pyrochlore Y<sub>2</sub>Ti<sub>2</sub>O<sub>7</sub> (Fd-3m, No. 227); DFT (r2SCAN); epitaxial strain on silicon (001) at the optimal symmetry-conserving lattice match 7.9 %; misfit strain for the best simple symmetry-preserving match to Si(001) 7.9 %; lattice mismatch strain with Si(001) at the best simple match 7.9 %
In<sub>0.1875</sub>Ga<sub>0.8125</sub>As<sub>0.3125</sub>Sb<sub>0.6875</sub>/InSb<sub>0.375</sub>As<sub>0.625</sub> heterostructure, (001) orientation, at the in-plane lattice constant of InAs; HSE06+SOC (remark: a layer has next to no gap); conduction band offset E<sub>c</sub>(InSb0.375As0.625) − E<sub>c</sub>(In0.1875Ga0.8125As0.3125Sb0.6875) -0.395 eV; valence band offset E<sub>v</sub>(In0.1875Ga0.8125As0.3125Sb0.6875) − E<sub>v</sub>(InSb0.375As0.625) 0.0765 eV; theoretical band gap of In<sub>0.1875</sub>Ga<sub>0.8125</sub>As<sub>0.3125</sub>Sb<sub>0.6875</sub> 0.340 eV; theoretical band gap of InSb0.375As0.625 0.0222 eV
NbGe<sub>2</sub>(10-10)/LaOF(100); r2SCAN+rVV10 (remark: this method failed a lab check: work of separation); work of separation per unit area 1.22 J/m^2
Pm-3m YMg(110) on Fd-3m La2Hf2O7(110); r2SCAN+rVV10 with HSE06 band edges (remark: this method failed a lab check: a barrier's change between two metals on one substrate); Φ<sub>Bn</sub> 1.34 eV; Φ<sub>Bp</sub> 4.57 eV
P-3c1 Mg4Ta2O9(0001) on F-43m CdTe(111)A, fit 2; r2SCAN+rVV10 with HSE06 band edges; valence band offset E<sub>v</sub>(Mg<sub>4</sub>Ta<sub>2</sub>O<sub>9</sub>) − E<sub>v</sub>(CdTe) -3.26 eV; conduction band offset E<sub>c</sub>(Mg<sub>4</sub>Ta<sub>2</sub>O<sub>9</sub>) − E<sub>c</sub>(CdTe) 1.34 eV
Ti<sub>5</sub>Si<sub>4</sub>(100)/YPO<sub>4</sub>(100); r2SCAN+rVV10 (remark: this method failed a lab check: work of separation); work of separation per unit area 1.30 J/m^2
Be/ZnTe(001); DFT (r2SCAN); interfacial energy γ 1.54 J/m^2
InP(110)/BAs(110); r2SCAN+rVV10; work of separation per unit area 1.43 J/m^2; shortest interatomic distance across the interface 1.95 Å; interface dipole (ID) -0.739 eV
InSe(0001) (P-6m2) on a Zn<sub>3</sub>Mo<sub>2</sub>O<sub>9</sub>(001) substrate; r2SCAN+rVV10 with HSE06 band edges; valence band offset E<sub>v</sub>(InSe) − E<sub>v</sub>(Zn<sub>3</sub>Mo<sub>2</sub>O<sub>9</sub>) 1.33 eV; conduction band offset E<sub>c</sub>(InSe) − E<sub>c</sub>(Zn<sub>3</sub>Mo<sub>2</sub>O<sub>9</sub>) -1.97 eV
Sb<sub>2</sub>Te<sub>3</sub>(0001) on a CdP<sub>2</sub>(100) substrate; r2SCAN+rVV10 with HSE06 band edges; valence band offset E<sub>v</sub>(Sb<sub>2</sub>Te<sub>3</sub>) − E<sub>v</sub>(CdP<sub>2</sub>) 0.206 eV; conduction band offset E<sub>c</sub>(Sb<sub>2</sub>Te<sub>3</sub>) − E<sub>c</sub>(CdP<sub>2</sub>) -1.70 eV
Au(100)/CaSe(100); r2SCAN+rVV10; shortest interatomic distance across the interface 2.81 Å; interface dipole (ID) 1.69 eV
C2/m CoGe(100) on R-3 CaPtF6(01-12); r2SCAN+rVV10; shortest interatomic distance across the interface 1.98 Å; interface dipole (ID) -1.39 eV
ZnGa<sub>2</sub>O<sub>4</sub>(110)/Pb<sub>2</sub>O<sub>3</sub>(10-1); r2SCAN+rVV10; work of separation per unit area 1.65 J/m^2; shortest interatomic distance across the interface 1.85 Å; interface dipole (ID) 1.23 eV
Fe<sub>2</sub>O<sub>3</sub>(0001)/InP(111)A, coincidence cell 2; r2SCAN+rVV10; work of separation per unit area 1.41 J/m^2; shortest interatomic distance across the interface 2.28 Å; interface dipole (ID) -1.50 eV
RuO<sub>2</sub>(110)/MoP(10-10); r2SCAN+rVV10; work of separation per unit area 2.64 J/m^2; shortest interatomic distance across the interface 1.60 Å; contact potential 0.0754 eV
SrRuO<sub>3</sub>(010)/CoSi<sub>2</sub>(110); r2SCAN+rVV10; work of separation per unit area 3.27 J/m^2; shortest interatomic distance across the interface 1.68 Å; contact potential -0.254 eV
I41/amd Sn(100) on P21/m ZrTe3(001); r2SCAN+rVV10; work of separation per unit area 0.562 J/m^2; shortest interatomic distance across the interface 3.21 Å; contact potential -0.722 eV
I4/mcm KInTe2(110) on Fd-3m Si(100); r2SCAN+rVV10; work of separation per unit area 0.519 J/m^2; shortest interatomic distance across the interface 2.62 Å; interface dipole (ID) -2.42 eV
NbIr(101) deposited on BaZrO<sub>3</sub>(100), coincidence cell 3; r2SCAN+rVV10 with HSE06 band edges (remark: this method failed a lab check: a barrier's change between two metals on one substrate); Φ<sub>Bn</sub> 1.03 eV; Φ<sub>Bp</sub> 3.65 eV
ZrB<sub>12</sub>(100)/ZrN(100); r2SCAN+rVV10; work of separation per unit area 2.70 J/m^2; shortest interatomic distance across the interface 1.48 Å; contact potential 3.02 eV
GdAlO<sub>3</sub>(110) on a TiO<sub>2</sub>(101) (P4<sub>2</sub>/mnm) substrate; r2SCAN+rVV10 with HSE06 band edges (remark: 4f levels left out); valence band offset E<sub>v</sub>(GdAlO<sub>3</sub>) − E<sub>v</sub>(TiO<sub>2</sub>) -0.697 eV; conduction band offset E<sub>c</sub>(GdAlO<sub>3</sub>) − E<sub>c</sub>(TiO<sub>2</sub>) 2.76 eV
SrFI/Bi<sub>2</sub>Te<sub>2</sub>Se vdW heterojunction; r2SCAN+rVV10; binding energy per unit area 10.3 meV Å⁻²; interlayer distance d 3.83 Å; interfacial dipole shift -0.0960 eV
Ir3Ta on amorphous Al2O3; r2SCAN with HSE06 band edges (remark: a learned potential made the glass; doubtful); Φ<sub>Bp</sub> 3.61 eV
PtSe<sub>2</sub>/GaGeTe vdW heterojunction; r2SCAN+rVV10 with HSE06 band edges (remark: this method failed a lab check: barrier for holes); valence band offset E<sub>v</sub>(GaGeTe) − E<sub>v</sub>(PtSe<sub>2</sub>) 0.461 eV